First-principles data

1. Ta3TiV2C6 (P3m1), neutral Ta vacancy (site 3 of 3), 48-atom cell, chemical potentials of the pure elements: r²SCAN+rVV10 (remark: doubtful: it includes the strain energy of another functional's geometry) formation energy 4.07 eV
2. MgIrP (P21/c), (010) surface, 5.2 Å film: DFT-PBEsol surface energy 1.50 J/m²
3. ScFe2Pt9 (P4/mmm): DFT-HSE06 (remark: not the ground state) elastic constant C13 187.4 GPa, elastic constant C33 340.8 GPa, elastic constant C44 143.0 GPa, largest spin moment on one atom 3.872 μB, Poisson's ratio (Hill average) 0.300
4. La2PdNiCu (P2_1/m), (010) surface, 4.1 Å slab: DFT-PBEsol work function 2.79 eV
5. PdP2S6 (C2), free-standing 2D crystal, layer count 3: HSE06+D3 (remark: doubtful) mean electron effective mass 0.71 electron masses
6. FePd6Au5 (Cmmm), (010) surface, 17.9 Å film: DFT-HSE06 net magnetic moment 0.39 μB per atom
7. CdZn2HgTe4 (I-4): DFT-HSE06 formation energy -0.52 eV per atom
8. Cu2InS3 (Cm): DFT-HSE06 density of states within about 0.4 eV of the Fermi level 0.410 states/eV per atom
9. Cd4Hg6Se4TeS5 (Pm): DFT-PBEsol volume 27.5 Å³ per atom
10. Sn2WMo2S10 (P1): TPSSh computed widest gap near the Fermi level 0.803 eV, computed gap between filled and empty levels 0.803 eV
11. Rb2KAt3 (P-3m1), neutral K vacancy, 24-atom cell, from the pure elements: DFT (LDA) (remark: doubtful: it includes the strain energy of another functional's geometry) formation energy 4.18 eV
12. Na2HOBr (P2_1/m), neutral H vacancy, 30-atom supercell: DFT-r2SCAN mean outward shift of the defect site's first shell of neighbours 0.090 Å, largest shift of a host atom 0.168 Å